With RPBE on r2SCAN geometries, we obtain for Ge migration by the interstitial mechanism in ZrB2 (P6/mmm) (remark: not checked against measurements; may not be converged with the cell's size) a solution energy at the highest saddle point, relative to bulk Ge of 13.07 eV.

With PBEsol, we obtain for Li/Al co-substituted ZnO in the layered hexagonal phase, kept flat, with cation-site fractions of 25% and 25%, respectively (stress-free, one quasi-random Zn24Li12Al12O48 cell) (remark: not checked against measurements) a lattice constant a of 3.388 Å and a cell length c of 4.214 Å.

Calculations on a short-circuited Pt(111)/Hf0.5Zr0.5O2(111)/Pt(111) capacitor with the film in the ferroelectric Pca2_1 phase (8 cation planes thick, ordered alloy, fcc Pt strained to fit the film, abrupt single-domain model, polarization counted from cubic fluorite) with r2SCAN+rVV10 (remark: not checked against measurements) yield a min. principal electrode strain for lattice matching to the film (tensile > 0) of -3.1 % and a major principal strain imposed on the electrode to fit the film (positive in tension) of -0.5 %.

With LDA, we obtain for Pca2₁ ZrO2:N (3.12% anion-site substitution, 1.56% of O sites vacant for charge compensation) (clamped to the polar phase's (111) plane at +2% biaxial strain, in its own lowest orientation, Zr32O61N2 cell) (remark: not checked against measurements) a smallest pseudocubic lattice constant of 5.065 Å, an intermediate pseudocubic lattice parameter of 5.073 Å and a maximum pseudocubic lattice parameter of 5.249 Å.

Calculations on the displacement of 2 H2O from aqueous [Mn(H2O)6]³⁺ by one C2O4²⁻ ion to form [Mn(C2O4)(H2O)4]⁺ (ligand, in any protonation state: oxalate) with PBE0-D3(BJ)/SMD//B3LYP-D4 with no outer waters (remark: the same calculation in ωB97M-V/SMD missed its lab check; the method's mean absolute error on like measurements is 10.0 log units) yield a log10 of the association constant at 25 °C of 33.4.

Calculations on the second intermediate in the aqueous cleavage of the Si-O bond of SiF3-OSi(OH)3 (a cluster model of SiO2) by OH⁻ (4 further explicit waters, etchant at 1 mol/L, associative path; at this point: adduct) with B3LYP-D4/C-PCM yield a Si–O distance to the leaving group of 1.643 Å.

With one-shot HSE06 on r2SCAN+rVV10 orbitals and geometries, we obtain for a self-standing CeO2(110) film of 8 cationic layers derived from the bulk Fm-3m fluorite structure (with 2 NH3 taken up on each face per 42 Å² cell) (remark: this method missed its lab check; sensitive to the arrangement of H; the k-mesh can miss a band edge) a depth of the bulk valence band maximum below the average of the two surface vacuum levels of 4.99 eV.

With ωB97M-V/C-PCM//B3LYP-D4, we obtain for the splitting of the Ge-Ge bond by aqueous F⁻ in the Ge(GeH3)(OH)2-GeH3 cluster representing germanium (4 further explicit waters, etchant at 1 mol/L, associative path) (remark: this method missed its lab check) a G(product complex) − G(separated reactants) at 25 °C of 33.3 kJ/mol.

Calculations on substitutional Ti at the Zr site 4.6 Å below the Si-terminated ZrSi2(021) surface (axes c < a < b) with r2SCAN+rVV10 on rescaled rev-vdW-DF2 geometries (remark: the same calculation in rev-vdW-DF2 missed its lab check on pure metals) yield an energy to replace one zirconium atom with titanium using the elemental solids as reservoirs of 0.59 eV.

Calculations on the gas-phase dissociation Nb(CF3)Cl4⁻ → Nb(CF3)Cl3 + Cl⁻ with ωB97M-V//ωB97X-D3(BJ) (remark: not checked against measurements) yield a dissociation energy at 0 K of 2.86 eV.

With HSE06//r2SCAN+rVV10, we obtain for the removal of one surface atom as GaF3(g) on GaN(0001) with every outermost Ga singly capped (NH2:NH3 = 3:1), after adsorptive uptake of 5.7 HF nm⁻² (1.05 nm² cell) (remark: not checked against measurements; an upper bound; the polar slab has an unscreened field) a lowest removal energy found among the sites, with any ligands supplied by the surface of 4.92 eV.

With LDA, we obtain for GaInSSe2 in a single α-In2Se3-type layer with bottom-up stacking Se, Ga, S, In, Se (the polar form is the one with its fourfold metal below, in a form that is polar, but stacked as AbBaC, on its own relaxed lattice) (remark: not checked against measurements) an energy measured from that of the polar configuration of 12.89 meV per 5-atom cell.

Calculations on the silyl-transfer reaction MoO2I2 + SiH2Cl2 → MoO2(SiHCl2)I + HI in the gas phase with CCSD(T)//ωB97X-D3(BJ) (remark: not checked against measurements; its basis overbinds saddles with such heavy atoms, so the barrier is probably too low) yield an activation enthalpy ΔH‡ at 298 K for the singlet pathway from isolated reactants of 157.3 kJ/mol.

Calculations on the gas-phase ion-pair formation e⁻ + SbH(NEtMe)2 → SbH(NEtMe)⁻ + NEtMe⁺ (rearranged) + e⁻ with B2GP-PLYP-D3(BJ)//ωB97X-D3(BJ) (remark: not checked against measurements) yield a thermodynamic threshold energy at 0 K of 6.25 eV.

Calculations on Cl loss from SiClF3* to give SiF3* and Cl* on the Si-terminated (112) facet of tetragonal-phase WSi2 already carrying 9.6 F adatoms per nm² (1.24 nm² cell) with harmonic transition-state theory on optB88-vdW//rev-vdW-DF2 (remark: the same calculation in rev-vdW-DF2 missed its lab check on clean surfaces' barriers; the surface itself rearranges; the barrier may be too high, as the path starts above the reactants' lowest state; the layer rearranges into a higher form than its reference, and a lower one may exist; may include a further rebuilding of the surface) yield a log10 k_fwd (s⁻¹) at 200 °C of -11.2, a log10 k_fwd (s⁻¹) at 300 °C of -7.2 and a log10 k_fwd (s⁻¹) at 400 °C of -4.4.

With optB88-vdW//rev-vdW-DF2, we obtain for the reaction CH3CH2OH* → CH2CH2OH* + H* on Mo(110) precovered with 2.3 (Cp) per nm² (1.75 nm² cell) (remark: not checked against measurements) a surface reaction energy ΔE, each adsorbate in its own cell of -0.23 eV.

With rev-vdW-DF2, we obtain for solid Y(bipy)(C6H9O2)3 (C6H9O2 has SMILES CCC(=O)C=C(C)[O-]) (molecular crystal, space group P21/c, 4 formula units per primitive cell, hypothetical packing copied from the Er analogue) (remark: this method missed its lab check on differences between like compounds; this functional's sublimation energies depend on the pseudopotentials) a sublimation energy at 0 K without ZPE of 213.5 kJ/mol, an approximate solid-to-gas enthalpy change at 298 K (static energy change − 2RT) of 208.5 kJ/mol, a ΔE (crystal → unrelaxed gas-phase molecules) of 230.0 kJ/mol and a negative of the monomer deformation energy in the crystal (−E_def) of -16.5 kJ/mol.

With r2SCAN+rVV10, we obtain for the band of the symmetric Ir-O stretch of O bonded to three Ir (one mode per cell) at the reacting site after the step RuO4 → RuO3* + O* on bare Ir(111) (1.0 nm² cell) (remark: such values missed their lab check in r2SCAN+rVV10; the product may have lower forms) a harmonic frequency of 536 cm⁻¹.

With RPBE//rev-vdW-DF2, we obtain for the dissociation of adsorbed SiH3Cl into adsorbed SiH2Cl and H on Co/Si-terminated CoSi(100) at a preadsorbed Si coverage of 13.7 nm⁻² (1.17 nm² cell) (remark: not checked against measurements) a surface reaction energy ΔE, each adsorbate in its own cell of -1.22 eV.

With PBEsol ΔSCF on r2SCAN geometries, we obtain for a Si_La-Ge_La pair in hexagonal lanthana (P-3m1) (charge 0, atom: Ge with 3 O at 1.90 to 2.11 Å, part of the defect) (remark: such values missed their lab check) a Ge 2p BE shift referenced to the germanium-on-lanthanum defect with charge +1 of -1.18 eV.

With r2SCAN, we obtain for In_i in cubic zirconium carbide (ZrC) (Fm-3m) (remark: not checked against measurements; it pushes an atom of C off its site) an In defect formation energy (reference: elemental bulk In) of 8.50 eV.

With r2SCAN ΔSCF on r2SCAN+rVV10 geometries, we obtain for a surface Co atom (bonded to 9 Co, and to O of the adsorbate; 0.1 Å above the adsorbate-free surface's top heavy atom; one of 2 alike) beside the adsorbed product of the step OMe* → O* + CH3* (earlier: OMe is adsorbed alone) on bare Co(0001) (coverage 1.19 per nm²) (remark: its calibration, in a metal, may not carry over; the product may have lower forms; about the mean of a spin-split line) a BE(Co 2p3/2) relative to the Fermi edge with single-line experimental calibration of 778.50 eV.

Calculations on the etch step Cl2(g) → Cl (held as an anion, near the surface but with no covalent bond to it) + Cl (on 1 Se) (Cl2 breaking its Cl-Cl bond) on monolayer WSe2 (1.51 nm² cell) with RPBE//r2SCAN+rVV10 (remark: not checked against measurements) yield a binding energy of the reactant to the surface (negative if bound) of 0.03 eV and an E(product) − E(separated reactants) of 1.17 eV.

With r2SCAN, we obtain for C diffusion along the Σ5(310)[001] STGB in fcc Cu (remark: this method missed its lab check) an excess energy of C on a substitutional site over the most favorable C configuration there of 0.88 eV and a relative stability of the C interstitial (energy above the lowest-energy C state there) of 0.00 eV.